Computed values

With DFT (r2SCAN), we obtain for C in an interstitial site of the Σ3 (111)[1-10] symmetrical tilt boundary in CsCl-structured RhAl (most energetically favourable site, 1 impurity atom per 0.61 nm²) a shortest C-Al distance from the solute of 1.98 Å, a shortest C-Rh distance from the solute of 2.08 Å and a Voronoi volume of the C solute of 9.5 Å³.

Calculations on interstitial C at the Σ5 (210)[001] symmetric tilt grain boundary in L12 Al3Sc (most stable site, one solute atom per 1.12 nm²) with DFT (r2SCAN) yield a shortest C-Al distance from the solute of 2.03 Å, a shortest C-Sc distance from the solute of 2.24 Å, a Bader charge of the C solute of -3.18 e and a Voronoi volume of the C solute of 9.4 Å³.